DFT results

Ti4GeC2S (P-6m2, no. 187) / PET-OMat-S (machine-learned potential) / formation energy -1.1 eV/atom
CsRbF2 (P4/mmm, no. 123) / GGA-PBEsol / volume per atom 21 Å³ per atom
PbPdPt2O6 (Cmmm, no. 65) / GAM / Debye characteristic temperature from elastic data 324.3 K
In2Al3N3P2 (R3m) / PET-OMAD-S (machine-learned potential) / elastic constant C44 31.63 GPa / polycrystalline Poisson's ratio ν (Hill average) 0.340 / empirically estimated Vickers hardness 5.995 GPa / longitudinal sound velocity v_l (polycrystalline) 6.132 km/s / transverse sound velocity v_t of the polycrystalline aggregate 3.019 km/s / Debye characteristic temperature from elastic data 402.1 K
CsMgI3 (P63/mmc, no. 194) / PET-OMAD-S+D3(BJ) (machine-learned potential) / volume per atom 36 Å³ per atom
V4N2PAs (P-6m2) / r²SCAN / DOS near E_F (about ±0.2 eV) 0.674 states/eV per atom
KTlS3 (Cmc21, no. 36), +1.12% shear strain between [001] and [010] / HSE06 / calculated min. direct gap 1.820 eV
CsInBr3 (Imm2), -1.5% biaxial strain in the (001) plane / r²SCAN / low-frequency dielectric constant 5
SrPdO3 (P6322) / B3PW91 / calculated electronic band gap 3.7 eV
Mo2RhAg (Pmmm, no. 47), on the lattice of Mo2RhNi / r²SCAN (remark: without LO-TO splitting) / top zone-centre optical mode 276 1/cm
NbOClBr2 (C2, no. 5), -2.4% uniaxial strain along [100], other dimensions held / r²SCAN+D3(BJ) / average nearest-neighbour interatomic distance 2.193 Å / distance from niobium to the closest atom in its first coordination shell 1.779 Å / distance from Nb to its farthest first-shell neighbor 1.779 Å
La4N2Te3 (C2/c, no. 15) / HSE06 (remark: without LO-TO splitting) / top zone-centre optical mode 506 1/cm
LuAl2Si2 (P-3m1, no. 164) / r²SCAN / lowest optical phonon frequency at Γ (imaginary shown as negative) 152.6 1/cm
InGa2Al2As5 (Imm2) / LDA / electron effective mass m* 0.06 m0
KCoTe2 (R3m, no. 160) / r²SCAN / density 5.531 g/cc / average nearest-neighbour interatomic distance 2.834 Å / unit-cell parameter a 3.943 Å / c lattice constant 23.63 Å / average distance from the Te site to its 3 nearest neighbors 2.615 Å
Ba2CuO2F2 (I4/mmm, no. 139) / r²SCAN / volume per atom 16 Å³ per atom